First-principles data

According to DFT-PBEsol, the neutral Al(i) defect in In5AlAs6 (P-1, #2) (36-atom cell, μi = μi(pure element)) has a formation enthalpy of -0.28 eV.
At the TM level, Ni substituting for Pd (12-fold site) in Pd5AgSi (P4/mmm) (1 in 20) (remark: doubtful: it includes the strain energy of another functional's geometry) shows a ΔE_sub of 0.77 eV.
According to TM, MoPt3 (P63/mmc) has an average volume per atom of 15.1 Å³/atom.
At the DFT-PBEsol level, the Ag(Nb) defect in NbS (niobium(II) sulfide) (P-3m1, #164) (1/18 substitution) shows a ΔE_sub of 2.30 eV.
According to DFT-HSE06, Sc8Al8SO23 (P1) has a calculated maximum gap around the Fermi energy of 5.716 eV and a calculated energy separation between the highest filled and lowest empty states of 5.716 eV.
According to HISS, the (10-10) BaTlSb surface (P6_3mc, #186) (slab thickness = 8.4 Å) has an electron affinity of 2.75 eV.
According to DFT-PBEsol, the (110) Ca4ZrPd5 surface (P4/mmm, #123) (slab thickness = 9.7 Å) has a work function φ of 3.17 eV.
At the DFT-r2SCAN level, MnPd4Zn3 (Pmmm, #47) shows a magnetization M of 0.59 Bohr magnetons per atom.
At the DFT-PBEsol level, Mg2Pd3As2 (C2/m) shows an incompressibility of 102 GPa.
At the rVV10 level, the Pb(Sn) defect (site 2 of 2) in ordered Sn0.6Ge0.4Se2 (P-3m1, #164) (1/9 substitution) shows a density of states within about 0.4 eV of the Fermi energy of 0.412 states/eV per atom.
At the r²SCAN+D3(BJ) level, the N(P) defect (next to 1 Al and 3 Ga) in Ga4AlP2Sb3 (Cm, #8) (1/6 substitution) shows a ΔE_sub of 1.54 eV.
According to DFT-r2SCAN, vanadium incorporated on the Mo sublattice in MgMoF6 (P-31c, #163) (1/6 substitution) (remark: doubtful: the run may have ended in a false, metastable or unconverged electronic or spin state) has a largest local spin magnetic moment μ_spin of 1.251 μB.
At the MS-PBEl level, the (100) Cu2SiSSe2 surface (Cmc2_1, #36) (slab thickness = 5.7 Å) (remark: doubtful: it includes the strain energy of another functional's geometry) shows a surface energy σ of 0.06 J/m2.
At the DFT-PBEsol level, the (101) surface of NbRu5Si4 (P4/mmm) (8.6 Å film) shows a work function φ of 4.32 eV.
According to DFT-HSE06, wolframite-type ferrous molybdate (P2/c, #13) has a largest local spin magnetic moment μ_spin of 4.050 μB.
At the DFT-r2SCAN level, Ga4Al3P2As5 (P1, #1) shows a cell length a of 3.970 Å, a unit-cell edge length b of 6.872 Å and a c-axis lattice parameter of 11.89 Å.
According to DFT-HSE06, the (100) surface of Y4ScSb5 (I4/m) (9.6 Å film) has a calculated bandgap of 0.18 eV.
According to DFT-r2SCAN, YZrZn (Cmcm, #63) has a density of states within about 0.4 eV of the Fermi energy of 0.776 states/eV per atom.
At the DFT-HSE06 level, the (11-20) surface of SnGe3 (R-3) (5.2 Å film) shows a calculated bandgap of 0.00 eV.
According to DFT-r2SCAN, the (001) CoSeS surface (P2_13, #198) (slab thickness = 5.6 Å) has a magnetization M of 0.33 Bohr magnetons per atom.
At the DFT-HSE06 level, a neutral Ru-on-Ta antisite in TaRu5Al4 (P4/mmm) (40-atom cell, from the pure elements) (remark: doubtful: it includes the strain energy of another functional's geometry) shows a formation enthalpy of 3.02 eV.
At the DFT (LDA) level, the Y(Ag) defect in chalcopyrite silver aluminum ditelluride (1/10 substitution) (remark: doubtful: the moment doesn't fit the electron count, so bands are partly filled on this k-mesh) shows a total spin moment per cell of 1.304 μB and a largest local spin magnetic moment μ_spin of 0.404 μB.
Experiment gives undoped Zn2SiO4 (willemite, R-3) a band gap of 5.4 eV. At the DFT-r2SCAN level, the Cd(Zn) defect (site 2 of 3) in zinc orthosilicate-V (1/8 substitution) shows a calculated maximum gap around the Fermi energy of 2.767 eV and a calculated energy separation between the highest filled and lowest empty states of 2.767 eV.
According to DFT-r2SCAN, the Se(As) defect in Al3N2As (I-4m2, #119) (20% Se-doped, at a (001) biaxial strain of -0.75% (ordered structure's axes)) has a density of states within about 0.4 eV of the Fermi energy of 0.095 states/eV per atom.
At the sX-LDA level, the (11-20) SrCaNF surface (R3m, #160) (slab thickness = 7.2 Å) shows an electron affinity of 1.89 eV.
At the DFT-PBEsol level, the neutral Vac(Sc) defect in YSc2InN4 (Pmmm, #47) (32-atom cell, μi = μi(pure element)) (remark: doubtful) shows a formation enthalpy of 8.75 eV.
According to MS-PBEl, Ba2Sr2Pd2Au (R3m, #160) (remark: doubtful: it includes the strain energy of another functional's geometry) has a formation energy referenced to the R-3m phases of Sr4Pd2Au and Ba4Pd2Au of 23.32 meV per atom.
At the DFT-HSE06 level, V2Ti2O7 (P-1) shows an average volume per atom of 12.1 Å³/atom.
According to PBEsol+D3, the neutral Vac(P) defect (site 6 of 7) in Ga4B3P7 (Cm, #8) (42-atom host supercell) has a calculated energy separation between the highest filled and lowest empty states of 0.000 eV.
According to DFT-r2SCAN, the (11-20) PbSnTe2 surface (R-3m, #166) (slab thickness = 6.7 Å) has a work function φ of 4.26 eV.
At the HISS level, the (101) EuAgSeF surface (P4/nmm, #129) (slab thickness = 11.1 Å) shows a valence band maximum below the vacuum level of 5.17 eV.
According to DFT-r2SCAN, the neutral Vac(Ga) defect (8-fold site) in Ru3PtGa4 (R-3m, #166) (32-atom host supercell) has an average outward relaxation of the first-neighbor shell around the defect of 0.011 Å and a max. displacement of host atoms of 0.074 Å.